## amorphous SiBTiOx (Si:B:Ti = 50:45:5)
r2SCAN+rVV10 results
remark: a learned potential made the glass
density: 2.114 g/cm3
elastic modulus: 43.2 GPa
mean coordination of the cations: 3.57
average bond distance: 1.537 angstrom
ΔE_form: -2.80 eV per atom